According to rev-vdW-DF2, hexagonal ordered W0.5Mo0.5PI (space group No. 187) has an energy of formation of 0.17 eV/atom. At the PBE level, CaCrCl5 (space group C2/c) (remark: doubtful: it includes the strain energy of another functional's geometry) shows an energy of formation of -1.58 eV/atom. According to SevenNet-0 (machine-learned potential), cubic RhMn3N (space group No. 221) has an energy of formation of -0.24 eV/atom. According to PBEsol, trigonal ordered Hf0.5Ti0.5N (space group No. 164) has an energy of formation of -1.86 eV/atom. According to PBEsol, NbRuIrCo (space group Pmmm) has an energy of formation of -0.34 eV/atom. At the MACE-MPA-0 (machine-learned potential) level, rhombohedral Hf3Si3N8 (space group No. 166) shows an energy of formation of -1.12 eV/atom. According to LDA, monoclinic AlTlRb6O6 (space group No. 8) (remark: doubtful: it includes the strain energy of another functional's geometry) has an energy of formation of -1.73 eV/atom. According to LDA, SnGeC3 (space group R3m) has an energy of formation of 1.04 eV/atom. According to SevenNet-0 (machine-learned potential), trigonal Ru2Ni (space group No. 164) has an energy of formation of 0.13 eV/atom. At the LDA level, FeS (space group P63/mmc) (remark: doubtful: it includes the strain energy of another functional's geometry) shows an energy of formation of -0.52 eV/atom. In the lab, FeS (α, P-62c) shows a formation enthalpy of -96.2 kJ/mol (298 K). According to PBE, tetragonal ordered PbS0.2Se0.8 (space group No. 139) has an energy of formation of -0.59 eV/atom. At the PBE+U level, rhombohedral MnNi6Ag6O14 (space group No. 148) shows an energy of formation of -0.85 eV/atom. At the PBE level, tetragonal ordered In0.25Ga0.25Al0.5N (space group No. 111) shows an energy of formation of -0.75 eV/atom. According to r2SCAN, trigonal HfBaS3 (space group No. 156) has an energy of formation of -1.80 eV/atom. According to SCAN, hexagonal CoSi2 (space group No. 191) (remark: doubtful: it includes the strain energy of another functional's geometry) has an energy of formation of 0.50 eV/atom. In the lab, CoSi2 (Fm-3m) shows a formation enthalpy of -0.3555 eV/atom. According to TPSS, tetragonal rutile VO2 has an energy of formation of -2.32 eV/atom. In the lab, VO2 (P42/mnm) shows a formation enthalpy of -713 kJ/mol, or -2.46 eV/atom (tetragonal).